At the DFT (r2SCAN) level, BaAuIn6 [#123] shows a ħω_p of 4.80 eV, a Fermi-surface rms average of v_F of 8.89 ×10⁵ m/s, a λ × ρ_0 of 20.0 ×10⁻¹⁶ Ω m², a minimum plasma frequency of 3.45 eV, a maximum plasma energy ħω_p of 5.34 eV and a ρλ along the most favorable axis of 16.6 ×10⁻¹⁶ Ω m². At the DFT (r2SCAN) level, HfTi2Zn3 [#164] shows a ħω_p of 2.04 eV, a Fermi-surface rms average of v_F of 3.33 ×10⁵ m/s, a λ × ρ_0 of 40.8 ×10⁻¹⁶ Ω m², a minimum plasma frequency of 2.03 eV, a maximum plasma energy ħω_p of 2.06 eV and a ρλ along the most favorable axis of 40.7 ×10⁻¹⁶ Ω m².